Computed values

gaseous MoH2Cl2, name: dichlorodihydridomolybdenum | ωB97M-V//ωB97X-D3(BJ) (remark: a ground state's spin is unsure) | change in the cation's energy on relaxing from the neutral's geometry (the cation is rearranged): -0.45 eV
gaseous Si(OH)(OMe)2, name: hydroxodimethoxosilicon | ωB97M-V//ωB97X-D3(BJ) | change in the cation's energy on relaxing from the neutral's geometry: -1.60 eV | change in the anion's energy on relaxing from the neutral's geometry: -0.84 eV
gaseous Hf(NH2)2(NMe2)2, name: diamidobis(dimethylamido)hafnium | ωB97M-V//ωB97X-D3(BJ) | change in the cation's energy on relaxing from the neutral's geometry: -0.74 eV
gaseous AsCl2(NHMe), name: dichloro(methylamino)arsine | ωB97M-V//ωB97X-D3(BJ) (remark: the ion is at best metastable) | change in the cation's energy on relaxing from the neutral's geometry: -0.77 eV
gaseous TiH2Cl, name: chlorodihydridotitanium | ωB97M-V//ωB97X-D3(BJ) | change in the cation's energy on relaxing from the neutral's geometry (the cation is rearranged): -1.79 eV | change in the anion's energy on relaxing from the neutral's geometry: -0.29 eV
gaseous SiOCl, name: chlorooxosilicon | ωB97M-V//ωB97X-D3(BJ) | change in the cation's energy on relaxing from the neutral's geometry: -0.97 eV | change in the anion's energy on relaxing from the neutral's geometry: -0.55 eV
gaseous SnF(NH2)2, name: diamidofluorotin | ωB97M-V//ωB97X-D3(BJ) | change in the cation's energy on relaxing from the neutral's geometry: -0.94 eV | change in the anion's energy on relaxing from the neutral's geometry: -0.66 eV
gaseous Si(NH2), name: amidosilicon | ωB97M-V//ωB97X-D3(BJ) | change in the cation's energy on relaxing from the neutral's geometry: -0.06 eV
gaseous HfCp2Me2, name: bis(cyclopentadienyl)dimethylhafnium | ωB97M-V//ωB97X-D3(BJ) (remark: an electronic state is unsure) | change in the cation's energy on relaxing from the neutral's geometry: -0.74 eV
gaseous Zr(SH)4, name: tetrakis(sulfanyl)zirconium | ωB97M-V//ωB97X-D3(BJ) | change in the cation's energy on relaxing from the neutral's geometry: -0.82 eV | change in the anion's energy on relaxing from the neutral's geometry: -0.57 eV
gaseous GaMeF, name: fluoro(methyl)gallium | ωB97M-V//ωB97X-D3(BJ) | change in the cation's energy on relaxing from the neutral's geometry: -1.13 eV | change in the anion's energy on relaxing from the neutral's geometry: -0.32 eV
gaseous LaF2, name: lanthanum difluoride | ωB97M-V//ωB97X-D3(BJ) | change in the cation's energy on relaxing from the neutral's geometry: -0.18 eV
gaseous B(O)Me, name: methyloxoboron | ωB97M-V//ωB97X-D3(BJ) | change in the cation's energy on relaxing from the neutral's geometry: -0.40 eV
gaseous TiEtCl2, name: dichloro(ethyl)titanium | ωB97M-V//ωB97X-D3(BJ) | change in the cation's energy on relaxing from the neutral's geometry: -0.25 eV | change in the anion's energy on relaxing from the neutral's geometry (the anion is rearranged): -0.59 eV
gaseous PbOCl2, name: dichlorooxolead | ωB97M-V//ωB97X-D3(BJ) | change in the cation's energy on relaxing from the neutral's geometry: -0.39 eV | change in the anion's energy on relaxing from the neutral's geometry: -1.58 eV
gaseous EtCp, name: ethylcyclopentadienyl radical | ωB97M-V//ωB97X-D3(BJ) (remark: a ground state's spin is unsure; spin-contaminated) | change in the cation's energy on relaxing from the neutral's geometry: 0.02 eV
gaseous ZnCl2(SMe2), name: dichloro(dimethyl sulfide)zinc | ωB97M-V//ωB97X-D3(BJ) | change in the cation's energy on relaxing from the neutral's geometry (the cation is in loosely held pieces): -0.96 eV
gaseous SiCp, name: (cyclopentadienyl)silicon | ωB97M-V//ωB97X-D3(BJ) | change in the cation's energy on relaxing from the neutral's geometry: -1.06 eV
gaseous MoO(Me-amd), name: (N,N'-dimethylacetamidinato)oxomolybdenum | ωB97M-V//ωB97X-D3(BJ) | change in the cation's energy on relaxing from the neutral's geometry: -0.39 eV
gaseous InH2I, name: dihydridoiodoindium | ωB97M-V//ωB97X-D3(BJ) | change in the cation's energy on relaxing from the neutral's geometry: -0.36 eV | change in the anion's energy on relaxing from the neutral's geometry: -0.65 eV
gaseous TeO, name: tellurium monoxide | ωB97M-V//ωB97X-D3(BJ) | change in the cation's energy on relaxing from the neutral's geometry: -0.06 eV | change in the anion's energy on relaxing from the neutral's geometry: -0.10 eV
gaseous CHBr, name: bromomethylene | ωB97M-V//ωB97X-D3(BJ) (remark: a ground state's spin is unsure) | change in the cation's energy on relaxing from the neutral's geometry: -0.62 eV | change in the anion's energy on relaxing from the neutral's geometry: -0.26 eV
gaseous GeMe3(OPh), name: trimethyl(phenoxy)germane | ωB97M-V//ωB97X-D3(BJ) | change in the cation's energy on relaxing from the neutral's geometry: -0.71 eV
gaseous NiO(OH), name: hydroxooxonickel | ωB97M-V//ωB97X-D3(BJ) (remark: a ground state's spin is unsure; spin-contaminated) | change in the cation's energy on relaxing from the neutral's geometry: -0.07 eV